Calculated properties

- Au1 Mg1 Pt1 Zn1 [F-43m, No. 216]: r2SCAN Pt 5d electron count per atom (filled states) 9.4, mean energy of the filled platinum 5d states measured from the Fermi level -3.18 eV, Au 5d electron count per atom (filled states) 9.8, mean energy of the filled gold 5d states measured from the Fermi level -5.18 eV, Zn 3d electron count per atom (filled states) 10, mean energy of the filled zinc 3d states measured from the Fermi level -7.60 eV
- Mn1 O4 Ti1 [I-4m2, No. 119]: r2SCAN+U NN Mn–O separation 1.88 Å, NN Ti–O separation 1.93 Å
- Mo1 Nb2 Ti6 [P-3m1, No. 164]: r2SCAN enthalpy of formation 0.03 eV atom⁻¹
- Ge5 Ho2 Rh3 [Ibam, No. 72]: r2SCAN Ho 5d electron count per atom (filled states) 2.1, mean energy of the filled holmium 5d states measured from the Fermi level -2.88 eV, Rh 4d electron count per atom (filled states) 8.4, mean energy of the filled rhodium 4d states measured from the Fermi level -3.15 eV, Ge 4s electron count per atom (filled states) 1.3, mean energy of the filled germanium 4s states measured from the Fermi level -9.26 eV
- Ba3Cu2Sb4 [C2/m]: r2SCAN+rVV10 NN Cu–Sb separation 2.54 Å, NN Ba–Sb separation 3.48 Å
- Ba1 Se2 Zn1 [Pmc21, No. 26]: r2SCAN electronic band gap at the r2SCAN level without SOC 1.54 eV
- Pt1 Rb2 Se1 Te1 [Imm2, No. 44]: r2SCAN+rVV10 shifted to the HSE06 gap computed offset of the absorption onset above the band gap 0.69 eV, direct-transition absorption onset at α = 10 × 10⁴ cm⁻¹ 2.85 eV, α at 589 nm (direct transitions only) 0.00 per μm, η_max of an ideal 0.5 μm thick solar cell (direct transitions only) 7.7 %
- As2 Ra3 S8 [P-3m1, No. 164]: r2SCAN+rVV10 NN As–S separation 2.14 Å, NN Ra–S separation 3.13 Å
- C10H9CuN3O6PV [P-1, No. 2]: r2SCAN+rVV10 effective mass of electrons at an angle of 4° to the crystallographic a axis 7.7 mₑ, electron mass 4° off the ab-plane normal 36 mₑ
- Cr2 Ru1 V1 [F-43m, No. 216]: r2SCAN volume-specific absorption cross-section σ_abs/V of a small sphere in H₂O (400–700 nm) 8.2 μm²/μm³, volume-specific absorption cross-section σ_abs/V of a small sphere in H₂O (700–1350 nm) 3.0 μm²/μm³
- Cl6 Na1 Os1 [P42/m, No. 84]: r2SCAN+rVV10 modulus of the Os atomic spin moment with SO coupling 1.57 Bohr magnetons
- La3 Rh3 Te4 [I-43d, No. 220]: r2SCAN Vzz(La) 6.25 ×10²¹ V/m², electric field gradient asymmetry η at the lanthanum nucleus 0.00, size of the La NMR quadrupolar coupling CQ 31.1 MHz, max. NQR freq. (La) 6.67 MHz, Vzz(Rh) -1.16 ×10²¹ V/m², electric field gradient asymmetry η at the rhodium nucleus 0.00